Calculated properties

Compound	Case	Functional	Remark	Result
GaN:Si (P6_3mc, N_Si = 9.2×10²⁰ cm⁻³, substitutional on 2.08% of the N sublattice)	periodically repeated neutral dopants, lattice constants fixed at the undoped r2SCAN values, no SOC	TASK on r2SCAN geometries	not checked against measurements; the valence band edge is ill-defined	shift on doping of the lowest level into which the valence band edge splits (majority spin) -0.154 eV; spectral weight of the lowest level into which the valence band edge splits (majority spin) 69 %; shift on doping of the second-lowest level into which the valence band edge splits (majority spin) 0.690 eV; spectral weight of the second-lowest level into which the valence band edge splits (majority spin) 25 %
3C-SiC:In (F-43m, [In] = 3.0×10²¹ cm⁻³, 6.25% of C sites)	periodically repeated neutral dopants, lattice constants fixed at the undoped r2SCAN values, no SOC	DFT-r2SCAN	not checked against measurements; the valence band edge is ill-defined	shift on doping of the lowest level into which the valence band edge splits -0.560 eV; spectral weight of the lowest level into which the valence band edge splits 67 %; shift on doping of the second-lowest level into which the valence band edge splits 1.904 eV; spectral weight of the second-lowest level into which the valence band edge splits 24 %
3C-SiC (F-43m) with Te on 6.25% of the C sites (3.0×10²¹ cm⁻³)	periodic array of neutral dopants, at the undoped r2SCAN lattice, no spin-orbit coupling	TASK on r2SCAN geometries	not checked against measurements	shift on doping of the lowest level into which the valence band edge splits -0.994 eV; spectral weight of the lowest level into which the valence band edge splits 19 %; shift on doping of the second-lowest level into which the valence band edge splits 0.196 eV; spectral weight of the second-lowest level into which the valence band edge splits 77 %
F-43m phase of GaAs with Bi-for-As substitution at 6.25% of the As positions (doping level 1.4×10²¹ cm⁻³)	periodically repeated neutral dopants, lattice constants fixed at the undoped r2SCAN values, no SOC	LAK on r2SCAN geometries	not checked against measurements	shift on doping of the lowest level into which the valence band edge splits -0.873 eV; spectral weight of the lowest level into which the valence band edge splits 7 %; shift on doping of the second-lowest level into which the valence band edge splits 0.169 eV; spectral weight of the second-lowest level into which the valence band edge splits 91 %
β-phase Ga2O3 (C2/m) at a doping level of 1.6×10²¹ cm⁻³ (Ge substituting for 4.17% of the Ga atoms)	periodic supercell, dopant charge state q = 0, site next to 4 O, undoped r2SCAN cell parameters, site point group m, SOC not included	TASK on r2SCAN geometries	not checked against measurements; another form is close in energy, and other methods may prefer it	shift on doping of the lowest level into which the valence band edge splits -0.080 eV; spectral weight of the lowest level into which the valence band edge splits 17 %; shift on doping of the second-lowest level into which the valence band edge splits -0.036 eV; spectral weight of the second-lowest level into which the valence band edge splits 75 %
GaN (P63mc) with Cd on 2.08% of the Ga sites (9.2×10²⁰ cm⁻³)	periodic array of neutral dopants, at the undoped r2SCAN lattice, no spin-orbit coupling	LAK on r2SCAN geometries	not checked against measurements	shift on doping of the lowest level into which the valence band edge splits (minority spin) -0.252 eV; spectral weight of the lowest level into which the valence band edge splits (minority spin) 25 %; shift on doping of the second-lowest level into which the valence band edge splits (minority spin) 0.163 eV; spectral weight of the second-lowest level into which the valence band edge splits (minority spin) 72 %
SiC (polytype 4H, P63mc) with 7.6×10²⁰ cm⁻³ of B impurities at 1.56% occupancy of the C sublattice	dopants: neutral and periodic, site: quasi-cubic, neighbors: 4 Si, lattice: undoped r2SCAN, site symmetry: 3m, SOC: off	LAK on r2SCAN geometries	not checked against measurements; another form is close in energy, and other methods may prefer it; its carriers are neither clearly free nor bound; the valence band edge is ill-defined	shift on doping of the lowest level into which the valence band edge splits (minority spin) -0.202 eV; spectral weight of the lowest level into which the valence band edge splits (minority spin) 43 %; shift on doping of the second-lowest level into which the valence band edge splits (minority spin) 0.287 eV; spectral weight of the second-lowest level into which the valence band edge splits (minority spin) 56 %
3C-SiC:Ga (F-43m, [Ga] = 1.8×10²¹ cm⁻³, 3.7% of Si sites)	periodically repeated neutral dopants, lattice constants fixed at the undoped r2SCAN values, no SOC	LAK on r2SCAN geometries	not checked against measurements	shift on doping of the lowest level into which the valence band edge splits -0.395 eV; spectral weight of the lowest level into which the valence band edge splits 23 %; shift on doping of the second-lowest level into which the valence band edge splits 0.219 eV; spectral weight of the second-lowest level into which the valence band edge splits 75 %
P-4m2 Si3Ge doped with 1.5×10²¹ cm⁻³ In (4.17% of the Si sites)	ordered alloy, periodic array of neutral dopants, site beside 2 Si and 2 Ge, at the undoped r2SCAN lattice, site symmetry mm2, no spin-orbit coupling	DFT-r2SCAN	not checked against measurements; another form is close in energy, and other methods may prefer it	shift on doping of the lowest level into which the valence band edge splits 0.255 eV; spectral weight of the lowest level into which the valence band edge splits 43 %; shift on doping of the second-lowest level into which the valence band edge splits 0.309 eV; spectral weight of the second-lowest level into which the valence band edge splits 41 %
4H polytype of SiC (P6₃mc) with bismuth substituted for 2.78% of its carbon atoms (1.3×10²¹ dopants per cm³)	neutral dopant in a periodic supercell, hexagonal site with 4 Si neighbors, undoped r2SCAN lattice parameters, 3m site symmetry, without SOC	LAK on r2SCAN geometries	not checked against measurements; another form is close in energy, and other methods may prefer it; its carriers are neither clearly free nor bound; the valence band edge is ill-defined	shift on doping of the lowest level into which the valence band edge splits (majority spin) -0.250 eV; spectral weight of the lowest level into which the valence band edge splits (majority spin) 70 %; shift on doping of the second-lowest level into which the valence band edge splits (majority spin) 1.004 eV; spectral weight of the second-lowest level into which the valence band edge splits (majority spin) 24 %